At the HSE06 level, an O vacancy near the interface of orthorhombic Hf$_{0.5}$Zr$_{0.5}$O$_{2}$(100) on amorphous SiO$_{2}$ (d = 0.4 Å from interface 2 into the orthorhombic Hf$_{0.5}$Zr$_{0.5}$O$_{2}$ layer, nearest neighbours 1 Hf, 1 Zr) (remark: one site in one model; shallow levels aren't counted) shows a favored charge state at E$_{F}$ = E$_{V}$ of orthorhombic Hf$_{0.5}$Zr$_{0.5}$O$_{2}$ of 2 e and a preferred charge state with E$_{F}$ at the bottom of the conduction band of orthorhombic Hf$_{0.5}$Zr$_{0.5}$O$_{2}$ of 0.00 e.